compound, system, method, remark, net s spin on the atom (in its PAW sphere) [electrons], net p spin on the atom (in its PAW sphere) [electrons]
amorphous InGaZnO4, "O atom (neighbours Zn at 1.87 Å (which has 4 O), Zn at 1.90 Å (3 O), In at 2.04 Å (6 O); 3.32 Å from the defect) at an O vacancy (charge +1; the missing O was bonded to 2 In and 2 Zn; nearest metals Zn at 1.9 Å, In at 2.1 Å, In at 2.4 Å, Ga at 3.0 Å and Zn at 3.4 Å)", HSE06 on r2SCAN geometries, a learned potential made the glass; it may ionize in a larger cell; this form is never the stable one in HSE06, 0.006, 0.038